Mg on Ga's site near the interface of amorphous Al2O3 on β-Ga2O3(-201), 2.2 Å deep, β-Ga₂O₃ side of interface 1 | TASK (remark: one site in one model; shallow levels aren't counted) | stable charge with the Fermi level at the VBM of β-Ga2O3 0.00 e | stable charge with the Fermi level at the CBM of β-Ga2O3 -1 e
O_i near the o-Hf₀.₅Zr₀.₅O₂(100)/a-SiO₂ interface, depth of 1.0 Å in amorphous SiO₂ from interface 2, 1 O neighbor(s) in charge state +2, 1 Hf and 1 Si neighbor(s) in charge state -2 | HSE (remark: one site in one model; a metastable level; includes a wider rearrangement of the stack; the defect moves or rebonds away from this site; its depth differs with its charge; this method missed its lab check; includes rebonding) | mass-weighted displacement ΔQ between the charge states (0/-1) 18.4 amu^½ Å
GaSb (F-43m) with Sn on 1.56% of the Ga sites (2.7×10²⁰ cm⁻³), periodic array of neutral dopants, at the undoped r2SCAN+rVV10 lattice, no spin-orbit coupling | r²SCAN (remark: the same calculation in HSE06 missed its lab check; the sampled k-points may miss some valleys) | rise of the absorption edge (undoped host with as many electrons in jellium) 0.454 eV | optical effective mass (undoped host with as many electrons in jellium) 0.152 m_e | unscreened plasma energy (undoped host with as many electrons in jellium) 1.58 eV
the product complex of the gas-phase protolysis Sb(N(CH3)2)3 + HCOOH → Sb(N(CH3)2)2(HCOO) + HN(CH3)2, singlet | ωB97X-D3(BJ) | H-N distance (bond that the reaction forms) 1.01 Å | H-N Mayer bond order (bond that the reaction forms) 0.96
Ge dangling bond backed by two O and one Ge near the GeO₂/Ge(001) interface (model 2), 1.1 Å into the amorphous GeO2 from interface 1, total charge 0, reaction: Ge• + NH3 → Ge-NH2 + H | HSE (remark: one path at one site in one model; the bonds that change differ from those named; the released atom ends up bonded, not free; a carrier stays in the bands, so the reacting atoms have another charge; not checked against measurements) | forward barrier 1.54 eV | reverse barrier 1.05 eV | reaction energy (final less initial state) 0.49 eV
w-AlN, calcium–vacancy complex (Ca_{Al}–V_{N}), charge +1, spin 1/2, about Cs symmetry, nucleus: Al with 4 N at 1.85 to 1.91 Å, 2.94 Å from the atom with the most spin, mean of 2 alike | r²SCAN on HSE06 geometries (remark: the isotropic part lacks core polarization) | isotropic ²⁷Al hyperfine coupling a 10.4 MHz | axial ²⁷Al hyperfine coupling b (A∥ = a + 2b) 0.86 MHz
OH/H-terminated Ge(100)-(2×1) (one of each per dimer, all OH on one side of the row), etch step (*Ge)2(*GeH)Ge(OH) + HF(g) → (*Ge)2GeF(OH) + *GeH2 (HF breaking the Ge-Ge dimer bond), at the Ge that loses its 2.51 Å bond, starting from O at 1.80 Å and Ge at 2.44, 2.45, 2.51 Å, 1.28 nm² surface cell | r²SCAN+rVV10 | zero-point correction to the activation barrier (from the adsorbed state) -0.10 eV | zero-point correction to the transition-state energy (relative to the separated reactants) 0.00 eV | zero-point correction to the adsorption energy before reaction 0.09 eV | zero-point correction to the reaction energy (from the separated reactants to the product) 0.01 eV
a-InGaZnO₄ terminated by OH at an areal density of 6.9 nm⁻², gain peak (mostly the O-H stretch of OH bonded to Ga) in the infrared difference spectrum (after less before, reacting groups only, field normal to the surface, 20 cm-1 line width) of the step O-ZrCl3* + H2O → O-ZrCl2(OH)* + HCl (earlier: ZrCl4 binds at O-H and loses Cl as HCl), cell covering 1.2 square nanometres | r²SCAN+rVV10 (remark: not checked against measurements; one small patch, and a learned potential made the glass; other bonds also changed, which the equation doesn't show; the product may have lower forms) | infrared intensity gained (per cell, as that of one line of the same height) 10 km/mol